formula; symmetry; functional; energy separation between the highest and second-highest valence bands at the VBM k-point [eV]; closest approach in energy of the next band to the lowest conduction band in the vicinity of the CBM [eV]; minimum energy spacing between the highest and second-highest valence bands near the band edge [eV]
trigonal Cu3Ge4Te2I7; P3m1; a calculation of effective masses (r2SCAN on HSE06+D3's structure, without spin-orbit coupling); 0.00; 0.00; 0.00